| Formula | Space group | Case | Theory | Result |
|---|---|---|---|---|
| Nb6CN5 | R32 | - | DFT-LDA | density of states within about 0.4 eV of the Fermi level 0.317 states/eV per atom |
| Ge3Sb2S6 | R3m | - | r2SCAN meta-GGA | density of states within about 0.4 eV of the Fermi level 0.155 states/eV per atom |
| MgYNi2Ga2 | C2/m | - | DFT (PBEsol) | density of states within about 0.4 eV of the Fermi level 0.610 states/eV per atom; highest zone-centre vibration of the computed cell 302.9 cm⁻¹ |
| MgSn2O3 | Pmm2 | in the MgZn2O3 lattice | WC | density of states within about 0.4 eV of the Fermi level 0.194 states/eV per atom |
| La2Pt2SbAs | C2/m | - | HSE06 hybrid DFT | density of states within about 0.4 eV of the Fermi level 0.282 states/eV per atom |
| Sr4Au4BiSb3 | P-43m | - | HSE06 hybrid DFT | density of states within about 0.4 eV of the Fermi level 0.038 states/eV per atom |
| Hf2ZrPd3Zn6 | Imm2 | - | HISS | density of states within about 0.4 eV of the Fermi level 0.328 states/eV per atom |
| CdSn2Te2Se | C2 | - | r2SCAN meta-GGA | density of states within about 0.4 eV of the Fermi level 0.140 states/eV per atom |
| TiMo3Si2C6 | P3m1 | uniaxially strained by +0.75% along [0001] | DFT-LDA | density of states within about 0.4 eV of the Fermi level 0.434 states/eV per atom |
| Ti6NbMo2Ni3 | Cmmm | - | BLYP | density of states within about 0.4 eV of the Fermi level 1.030 states/eV per atom |
| In6N2AsPSb2 | Cm | - | r2SCAN meta-GGA | density of states within about 0.4 eV of the Fermi level 0.158 states/eV per atom; highest zone-centre vibration of the computed cell 497.3 cm⁻¹; energy of mixing from In3NAsSb and In3NPSb in the P3m1 structure 0.372 meV/atom |
| CrAu5 | Cmmm | -2.25% biaxial strain parallel to (001), zero out-of-plane strain | DFT-LDA | density of states within about 0.4 eV of the Fermi level 0.458 states/eV per atom; largest spin moment on one atom 3.506 μB |
| Sc4Fe3Ru | Im-3m | - | DFT (PBEsol) | density of states within about 0.4 eV of the Fermi level 1.303 states/eV per atom; spin polarisation near the Fermi level -60.53 %; shear modulus (Hill average) 43.67 GPa; Young's modulus (Hill average) 116.4 GPa; highest zone-centre vibration of the computed cell 279.8 cm⁻¹; largest spin moment on one atom 1.126 μB |
| Nb5Ge | P2/m | - | WC | density of states within about 0.4 eV of the Fermi level 0.868 states/eV per atom |
| FePO | P21/c | - | r2SCAN meta-GGA | density of states within about 0.4 eV of the Fermi level 0.172 states/eV per atom; spin polarisation near the Fermi level -98.10 %; largest spin moment on one atom 1.075 μB |
| Ga5AlPN5 | P3m1 | - | DFT (PBEsol) | density of states within about 0.4 eV of the Fermi level 0.066 states/eV per atom; shear modulus (Hill average) 80.47 GPa; Young's modulus (Hill average) 206.5 GPa; elastic constant C11 268.9 GPa; elastic constant C12 110.4 GPa; elastic constant C13 90.84 GPa |